Computed values

Crystal  Case  Method  Remark  ΔE_B(Hf 4f7/2) relative to the substrate line [eV]  Initial-state Hf 4f7/2 chemical shift referenced to the substrate signal [eV]  Final-state contribution to the Hf 4f7/2 core-level shift relative to the substrate peak [eV]
clean monoclinic HfO2(-111) slab  surface Hf atom (bonded to 6 O, and to O of the adsorbate; 1.3 Å below the adsorbate-free surface's top heavy atom) beside intact adsorbed AlMe2(OiPr), adsorbed at an areal density of 0.76/nm²  r2SCAN ΔSCF on r2SCAN+rVV10 geometries  its lab check passed, but had no case like this; less sure for a transition metal in a compound  0.06  0.00  0.06